{"formula": "exit-channel complex of the gas-phase In(CH3)3 + Al(C2H5)3 → In(C2H5)(CH3)2 + Al(C2H5)2(CH3) ligand exchange", "case": "S = 0", "xc": "PBE0-D3(BJ)//ωB97X-D3(BJ)", "remark": "not checked against measurements", "enthalpy minus the summed enthalpies of the isolated reactants, all at 298 K [kJ mol⁻¹]": -70.1}